First-principles data

polar orthorhombic (Pca21) HfO2 with Y on 12.5% of the cation sites and compensating vacancies on 3.12% of the O sites, (001) film at 0% biaxial strain, one quasi-random Hf28Y4O62 cell, lowest unconstrained path found for polarization reversal in 32 formula units
functional: r2SCAN+rVV10
remark: not checked against measurements; its saddle is one of uniform reversal
switching barrier: 37.6 meV per formula unit

α-cristobalite SiO2(101) with 4.9 single silanols per nm², reaction O-SiH3* + MeNH2 → O-SiH2(NHMe)* + H2 (co-reactant's ligand exchange; following O-H* + SiH3(NiPr2) → O-SiH3* + HNiPr2; the grafted Si is bonded to one O of the surface), 1.63 nm² cell
functional: r2SCAN+rVV10
highest occupied level of the slab (after the step, with any gaseous product gone, relative to vacuum): -6.62 eV
lowest unoccupied level of the slab (after the step, with any gaseous product gone, relative to vacuum): -1.17 eV
change in the cell's outward dipole (after the step, with any gaseous product gone, from the surface before the step): 0.38 e Å

ordered PbZr0.5Ti0.5O3 (#160), iron-on-titanium substitution
functional: DFT-r2SCAN
unpaired electrons (charge +1): 3
unpaired electrons (charge -1): 5
unpaired electrons (charge -2): 4
local moment on the Fe atom (charge +1, in its PAW sphere): 2.42 μB
local moment on the Fe atom (charge -1, in its PAW sphere): 4.11 μB
local moment on the Fe atom (charge -2, in its PAW sphere): 3.70 μB

aluminium nitride, silicon-on-aluminum substitution adjacent to a germanium-on-aluminum substitution, charge -2, atom: Ge with 3 N at 2.10 to 2.51 Å and 2 Al at 2.68 Å, part of the defect
functional: DFT-r2SCAN
Bader charge of Ge (ground state): -0.12 e

alpha-aluminum(III) oxide, beryllium-on-aluminum substitution, charge 0, spin 1/2, about C1 symmetry, nucleus: O with 3 Al at 1.79 to 1.86 Å, 2.7 Å from the atom with the most spin
functional: DFT-HSE06
principal ¹⁷O hyperfine value (smallest in size): 0.74 MHz
principal ¹⁷O hyperfine value (middle in size): 0.81 MHz
principal ¹⁷O hyperfine value (largest in size): -13.0 MHz
core-polarization part of the isotropic ¹⁷O hyperfine coupling: 3.52 MHz

β-Si3N4(0001) (clean, reconstructed surface), one impact of a neutral 50 eV Ar atom, incident 75° off normal, on a line 1.55 Å from N 0.5 Å below the top and 1.64 Å from Si 0.9 Å below the top, slab at 0 K, at peak force on the projectile
functional: DFT-r2SCAN
remark: not checked against measurements; one trajectory, not a mean
potential energy (relative to the slab at rest and the projectile far away): 5.07 eV

N diffusion along the Σ7 (0001) twist grain boundary in hcp Ru
functional: RPBE
remark: the same calculation in r2SCAN missed its lab check
activation energy including any defect formation (along [3-1-20]): 1.49 eV
activation energy including any defect formation (along [-15-40]): 1.49 eV
activation energy in the easiest direction minus the bulk's: 0.62 eV
activation energy in the easiest direction minus the bulk's, plus the segregation energy: -0.75 eV

HfZrO4 (Pc), Mn on Hf's site, polar orthorhombic phase, Hf and Zr in alternate (001) planes, charge -2, spin 5/2, about C1 symmetry, nucleus: O with 1 Hf at 2.08 Å, 2 Zr at 2.11 to 2.20 Å and 1 Mn at 2.34 Å, 2.34 Å from the atom with the most spin
functional: DFT-HSE06
principal ¹⁷O hyperfine value (smallest in size): -4.52 MHz
principal ¹⁷O hyperfine value (middle in size): -4.82 MHz
principal ¹⁷O hyperfine value (largest in size): -8.30 MHz
core-polarization part of the isotropic ¹⁷O hyperfine coupling: 0.57 MHz

a-In–Ga–Zn–O with cation ratio In:Ga:Zn = 1:1:4, O atom (bonded to 1 In, 2 Ga and 1 Zn at 1.89 to 2.31 Å), no defects, quench #5
functional: HSE06 on r2SCAN geometries
remark: such values missed their lab check; a learned potential made the glass; the sign means little, as η is near 1
quadrupole coupling C_Q of ¹⁷O: 1.66 MHz

amorphous ZrO2 on an amorphous SiO2 substrate, Si atom (bonded to 4 O at 1.59 to 1.71 Å; 2.1 Å from the defect's centre; 1.6 Å into the amorphous SiO2 from the interface) at an O vacancy (charge +2; 0.3 Å into the amorphous ZrO2 from the interface) in a stack
functional: PBEsol ΔSCF on HSE06 geometries
remark: atoms' shifts narrowly missed their lab check; one small model of the interface; includes a wider rearrangement of the stack; atoms move off their sites; the frozen core made Si's shifts 12% too large in test molecules
core-level Si 2p binding-energy shift (relative to the mean line inside the amorphous SiO2 without the defect): 1.25 eV
initial-state part of the Si 2p shift (relative to the mean line inside the amorphous SiO2 without the defect): 1.44 eV
final-state (screening) part of the Si 2p shift (relative to the mean line inside the amorphous SiO2 without the defect): -0.19 eV

aqueous hydrolysis of the silicon model compound Si(SiH3)(OH)2-SiH3 at the Si-Si bond, 4 additional explicit water molecules, pure water, direct pathway without an adduct
functional: LC-ωPBE-D3(BJ)/SMD//B3LYP-D4
remark: this method missed its lab check; in ωB97M-V/SMD it lies below a neighboring minimum, so is no barrier from that side
Gibbs energy of the second transition state relative to the separated reactants (H transfer, 25 °C): 83.4 kJ/mol

pristine monoclinic WO3(001), etch step *OH + *OH → *O + H2O(g) (H2O forming from OH and a neighbouring OH; once the site has reacted with 2 HF), 1.08 nm² surface cell
functional: HSE06-D3(BJ)//r2SCAN+rVV10
remark: not checked against measurements; the initial surface may have a lower form
reaction energy (to the separated products): 1.64 eV
reaction energy (to the adsorbed products, before desorption): -0.38 eV

4H-carborundum, oxygen-on-carbon substitution adjacent to a germanium-on-silicon substitution, lowest-energy configuration for each charge state
functional: DFT-r2SCAN
remark: not checked against measurements
relaxation volume (charge +2, Fermi level at the valence band top): 1.9 Å³
relaxation volume (charge +2, Fermi level at the conduction band bottom): 2.6 Å³
slope of the formation energy with tensile biaxial strain in the (001) plane (charge +2, Fermi level at the valence band top): -103 meV/%
slope of the formation energy with tensile strain under uniaxial stress along [100] (charge +2, Fermi level at the valence band top): -41 meV/%

one Br atom on free-standing monolayer H-phase WSe2 with the closest cross-face pair of Se vacancies
functional: r2SCAN+rVV10
remark: r2SCAN+rVV10 missed the one such barrier measured; bonds of the sheet break open; new bonds form within the sheet; an electronic state is unsure; the atom probably desorbs more easily than it passes
barrier to pass through the sheet from where it lands: 3.14 eV

Si(OSiH3)(OH)2–OH + H2O (aqueous Si–O cleavage, SiO2 cluster model), associative mechanism, in pure water, 3 extra water molecules treated explicitly
functional: LC-ωPBE-D3(BJ)/SMD//B3LYP-D4
remark: this method missed its lab check
Gibbs energy of the reactant complex relative to the separated reactants (25 °C): 11.9 kJ/mol
Gibbs energy of the first transition state relative to the separated reactants (Si-O forms, 25 °C): 58.8 kJ/mol
Gibbs energy of the first intermediate relative to the separated reactants (adduct, 25 °C): 56.6 kJ/mol
Gibbs energy of the second intermediate relative to the separated reactants (adduct, 25 °C): 83.9 kJ/mol
Gibbs energy of the third intermediate relative to the separated reactants (adduct, 25 °C): 54.8 kJ/mol
Gibbs energy of the fourth transition state relative to the separated reactants (Si-O breaks, 25 °C): 60.9 kJ/mol

reaction Ir(EtCp)(chd)* → Ir(cyclo[C(CH2CH2)CHCHCHCH])(chd)* + H* on Ir(100), chd: 1,3-cyclohexadiene
functional: harmonic transition-state theory on rev-vdW-DF2
remark: this method missed its lab check on barriers; an adsorbate's ring lies on the surface, and has nearly left its metal
log10 of the backward rate constant in s⁻¹ (300 °C, per site at unit coverages): -26.6

amorphous InZnO_x (In/Zn = 2/1), In atom (bonded to 6 O; to 5 O without the defect; 3.70 Å from the defect) at an O vacancy (charge +2; the missing O was bonded to 4 In and 1 Zn; nearest metals Zn at 2.3 Å, In at 2.4 Å, In at 2.4 Å, In at 2.5 Å and In at 2.8 Å)
functional: HSE06 on r2SCAN geometries
remark: such values missed their lab check, which had only other elements; a learned potential made the glass; includes a lasting rearrangement of the glass
quadrupole coupling C_Q of ¹¹⁵In: 175 MHz

monoclinic hafnium(IV) oxide, tungsten in an interstitial position, lowest-energy configuration for each charge state
functional: DFT-HSE06
remark: not checked against measurements
change in formation energy at a hydrostatic volume change of -1.5% (charge +2, Fermi level at the valence band top): 256 meV
change in formation energy at a hydrostatic volume change of +1.5% (charge +2, Fermi level at the valence band top): -278 meV
change in formation energy at -2% biaxial strain in the (001) plane (charge +2, Fermi level at the valence band top): 231 meV
change in formation energy at +2% biaxial strain in the (001) plane (charge +2, Fermi level at the valence band top): -330 meV
change in formation energy at -1% strain under uniaxial stress along [100] (charge +2, Fermi level at the valence band top): 15 meV
change in formation energy at +1% strain under uniaxial stress along [100] (charge +2, Fermi level at the valence band top): -17 meV

cubic boron nitride, indium diffusing interstitially, path: the lowest for long-range travel, charge +1
functional: DFT-HSE06
remark: not checked against measurements
migration barrier: 6.45 eV
migration volume (positive if pressure raises the barrier): 0.5 Å³
slope of the migration barrier with tensile biaxial strain in the (001) plane (minimum over orientations): -51 meV/%
slope of the migration barrier with tensile biaxial strain in the (001) plane (maximum over orientations): 30 meV/%
slope of the migration barrier with tensile strain under uniaxial stress along [110] (minimum over orientations): -192 meV/%
slope of the migration barrier with tensile strain under uniaxial stress along [110] (maximum over orientations): 223 meV/%

a Ga dangling bond (backed by three N) near the interface of SiO2 on the polar faces of GaN, 0.7 Å into the GaN from interface 1, the Ga face, (0001), of GaN against SiO2, total charge 0, reaction: among the atoms of Ga-H + H′2, a step that breaks Ga-O, Ga-H and H-H and forms Ga-H and H-H
functional: DFT-r2SCAN
remark: one path at one site in one model; not checked against measurements
energy of the initial state relative to the neutral passivated site alone and H2 in the gas: -0.03 eV

N vacancy near the interface of Si3N4 on the polar faces of Al0.25Ga0.75N, 1.5 Å into the amorphous Si3N4 from interface 1, the metal face, (0001), of Al0.25Ga0.75N against Si3N4, total charge +1, reaction: the N vacancy + H2 → 2 H on its cations
functional: DFT-r2SCAN
remark: one path at one site in one model; the bonds that change differ from those named; only H's modes are counted; not checked against measurements
zero-point correction to the forward barrier (with hydrogen): -0.071 eV
zero-point correction to the forward barrier (with deuterium): -0.050 eV
zero-point correction to the reverse barrier (with hydrogen): -0.086 eV
zero-point correction to the reverse barrier (with deuterium): -0.061 eV
zero-point correction to the reaction energy (with hydrogen): 0.015 eV
zero-point correction to the reaction energy (with deuterium): 0.011 eV

non-crystalline SiOₓ of composition x = 1.5 (Si44O66 cell), reaction Si-O + HCl → Si-Cl + H-O of one molecule with one Si-O bond, on average for 2 bonds taken as representative
functional: r2SCAN on r2SCAN+rVV10 geometries
remark: barely checked against measurements; the glass is a bond-switching model; probably about 0.2 eV too low, to judge by coupled cluster on molecules; at some sites the attacked bond doesn't fully break
transition-state energy (relative to the free gas and the empty glass): 1.68 eV
activation barrier (from the molecule's lowest state beside the bond): 1.39 eV

gaseous Mo(OC6H5)(N(CH3)2)3
functional: PBE0-D3(BJ)//ωB97X-D3(BJ)
energy of the triplet relative to the singlet: 18.3 kJ/mol

aqueous-phase [Zr(C2H4NO2)(OH)2(H2O)3]+, pentagonal bipyramidal, singlet, ligand bound by 1 amine N and 1 carboxyl O; ligand, in any protonation state: glycinate
functional: B3LYP-D4/C-PCM with no outer waters
bond length from Zr to the ligand's carboxyl O: 2.144 Å
bond length from Zr to the ligand's amine N: 2.361 Å
bond length from Zr to hydroxide: 1.993 Å
shortest bond length from Zr to water: 2.277 Å
longest bond length from Zr to water: 2.344 Å

lithium fluoride (#225), [100] tensile deformation with full transverse and shear relaxation
functional: DFT-r2SCAN
remark: past the first instability in r2SCAN
true tensile stress (at 10% tensile strain): 6.67 GPa
true tensile stress (at 12.5% tensile strain): 7.38 GPa
true tensile stress (at 15% tensile strain): 7.55 GPa
true tensile stress (at 17.5% tensile strain): 7.70 GPa
true tensile stress (at 20% tensile strain): 7.68 GPa
true tensile stress (at 22.5% tensile strain): 7.43 GPa

TiTaN2 (I41/amd), H trapped at a vacancy of N, H next to 3 Ti and 3 Ta
functional: DFT-r2SCAN
remark: the real crystal is probably full of vacancies, unlike this ideal one
vibrational energy ħω of H in the fixed host (lowest of three modes): 104 meV
vibrational energy ħω of H in the fixed host (middle of three modes): 119 meV
vibrational energy ħω of H in the fixed host (highest of three modes): 141 meV

underdense amorphous InGaZnO4 of density 4.75 g/cm³, O atom (neighbours Ga at 1.86 Å (which has 4 O), Ga at 1.87 Å (4 O), In at 2.17 Å (5 O); 2.55 Å from the defect) at an O vacancy (charge +2; the missing O was bonded to 3 In and 1 Ga; nearest metals In at 2.0 Å, In at 2.2 Å, Ga at 2.4 Å, In at 2.8 Å and Zn at 3.6 Å)
functional: LAK with a full core hole on r2SCAN geometries
remark: such values missed their lab check; a learned potential made the glass; includes a lasting rearrangement of the glass
shift of the onset of the O K-edge absorption (relative to the same atom without the defect): -0.44 eV
shift of the centroid of the O K-edge absorption (relative to the same atom without the defect): -0.56 eV

organosilicate glass (SiCOH) in porous form (methyl:Si = 2:3, cell formula Si27C18O45H54), reaction Si-CH3 + H2S → Si-SH + CH4 of one molecule with one Si-CH3 bond, single bond site chosen for a low-lying transition state (Si–C, 1.84 Å), Si attacked with 3 O and 1 C bonded, C leaving with 3 H and 1 Si bonded at 111°, 111° and 111° to the bond, geometry before the molecule approaches
functional: r2SCAN+rVV10
remark: the glass is a bond-switching model
Bader charge of the attacked Si: 3.16 e
Bader charge of the leaving C: -0.73 e

zircon-type hafnium(IV) silicate, cobalt in an interstitial position
functional: DD-RSH-CAM
distance from the Co atom to its nearest neighbour, O (charge +4): 1.90 Å
distance from the Co atom to its nearest neighbour, O (charge +3): 1.90 Å
distance from the Co atom to its nearest neighbour, O (charge +2): 1.93 Å
distance from the Co atom to its nearest neighbour, O (charge +1): 1.97 Å
distance from the Co atom to its nearest neighbour, O (charge 0): 1.96 Å
distance from the Co atom to its nearest neighbour, O (charge -2): 2.04 Å

interstitial H atom close to the interface of amorphous Al2O3 with single-layer WSe2, at a depth of 0.4 Å inside the single-layer WSe2 measured from interface 2, with 1 O bond(s) in the +1 charge state and 1 Al bond(s) in the -1 charge state
functional: HSE06+D3(BJ)
remark: one site in one model; its depth differs with its charge
net spin moment (charge state -1): 0.00 μB
length of the H atom's shortest bond, to Al (charge state -1): 1.622 Å
intrinsic atomic orbital (IAO) charge of the H atom (charge state -1): -0.31 e

ordered Ga0.75Al0.25P (#215), nickel-on-aluminum substitution, alloy with ordered site occupancies
functional: r2SCAN with HSE06 band edges
remark: this method missed its lab check
highest stable charge: 0.00 e
lowest stable charge: -2 e

SiO2 on polar Al0.25Ga0.75N surfaces, Ga atom (bonded to 3 N at 2.17 to 2.27 Å; 0.0 Å from the defect's centre; 0.2 Å into the Al0.25Ga0.75N from the interface at the metal face (0001) of Al0.25Ga0.75N) at a Ga dangling bond (backed by three N) (charge -1; 0.2 Å into the Al0.25Ga0.75N from the interface at the metal face (0001) of Al0.25Ga0.75N) in a stack
functional: HSE06 ΔSCF
remark: atoms' shifts narrowly missed their lab check; one small model of the interface
core-level Ga 2p binding-energy shift (relative to the mean line inside the Al0.25Ga0.75N without the defect): -1.82 eV